crystal & space group & system & method & remark & result & measured \\
\hline
SiGeS2Se2 & - & germanium-site antimony in a sheet, 25% Sb & DFT-PBEsol & - & height between the outermost atoms 2.911 Å; mean distance from the doped site to its 6 nearest neighbours 2.611 Å; change in area per atom 2.507 % & - \\
ScGaBiAlO6 & R3 & - & DFT-PBE & - & bulk modulus 144 GPa & - \\
Sc2SeTe2 & - & atomically thin sheet & DFT-PBEsol & doubtful & electron affinity 4.78 eV & - \\
cubic antiperovskite Na3OCl & - & chlorine-site tellurium, 1 in 8 & DFT-HSE06 & - & calculated widest gap near the Fermi level 2.791 eV; calculated gap between filled and empty levels 0.459 eV; net spin moment of the cell 1 μB; largest spin moment on one atom 0.278 μB & - \\
Ti3Co2NiSiGe2 & Pm, #6 & - & DFT-PBE & - & density 6.691 g/cm³; mean distance to the nearest neighbour 2.423 Å; lattice constant a 6.123 Å; lattice constant b 3.749 Å; lattice constant c 6.128 Å; β of the conventional cell 119.5 ° & - \\
TiNbRu4Al2 & R-3m, #166 & - & DFT-r2SCAN & - & density of states within about 0.2 eV of the Fermi level 0.531 states/eV per atom & - \\
KIn4 & I4/mmm, #139 & potassium-site cesium, 1 in 5 & DFT-r2SCAN & doubtful: it includes the strain energy of another functional's geometry & substitution energy 0.12 eV & - \\
La2ZnHg & Fm-3m, #225 & - & revPBE & - & calculated band gap 0.00 eV & - \\
Y2HfO5 & Cmcm, #63 & (0 0 1) facet, 5.4 Å film & HSE06@PBE & - & electron affinity 1.27 eV & - \\
fcc Ni & - & (0 0 1) facet, 8.7 Å film & DFT-PBEsol & - & work function 5.05 eV & work function = 5.22 eV ((001) face) \\
Li2Ga2AlGe & P1, #1 & - & r²SCAN+rVV10 & doubtful: it includes the strain energy of another functional's geometry & formation energy -0.23 eV/atom & - \\
Ga3Al2P2As3 & Imm2, #44 & - & DFT-PBE & - & volume 22.5 Å³/atom & - \\
BiSbSTe2 & R3m, #160 & atomically thin sheet, 2 layers & DFT-HSE06 & doubtful & electron affinity 5.68 eV & - \\
WRuN & P4/nmm, #129 & - & PET-OMat-S (machine-learned potential) & - & elastic constant C44 78.65 GPa; Poisson's ratio (Hill average) 0.312; longitudinal speed of sound in a polycrystal 5.996 km/s; transverse speed of sound in a polycrystal 3.132 km/s; elastic Debye temperature 460.2 K & - \\
delta-TiH2 & Fm-3m, #225 & - & RPBE & - & density of states within about 0.2 eV of the Fermi level 0.563 states/eV per atom; mean Fermi velocity 1.945 10⁵ m/s & - \\
half-Heusler TiNiSi & - & (1 1 0) facet, 5.9 Å film & DFT-PBEsol & - & work function 4.24 eV & - \\
Ba2TiSnO6 & Amm2 & neutral O vacancy (next to 1 Sn and 1 Ti), 40-atom cell, from the pure elements & DFT (LDA) & doubtful: it includes the strain energy of another functional's geometry & formation energy 4.82 eV & - \\
CsKO & F-43m & (110) surface, 4.7 Å film & PBE+D3(BJ) & doubtful: it includes the strain energy of another functional's geometry & surface energy 0.20 J/m2 & - \\
YCuAs2 & P4/nmm, #129 & - & DFT-PBE & doubtful & density of states within about 0.4 eV of the Fermi level 0.239 states/eV per atom & - \\
TiPt2Te2Se4 & - & atomically thin sheet & revPBE & doubtful & electron effective mass 0.72 m_e & - \\
NaNCO & R3m & neutral Na vacancy, 32-atom cell, from the pure elements & DFT-PBE & - & formation energy 4.71 eV & - \\
thortveitite-type In2Ge2O7 & - & (1 1 0) facet, 16.0 Å film & DFT (LDA) & - & ionization potential 7.49 eV & - \\
3C-SiC & - & (1 1 0) facet, 4.6 Å film, hydrogen-capped & DFT-PBEsol & - & electron affinity 2.68 eV & - \\
MgSiN2 & R3m & - & SevenNet-0 (machine-learned potential) & - & volume 11.1 Å³/atom & - \\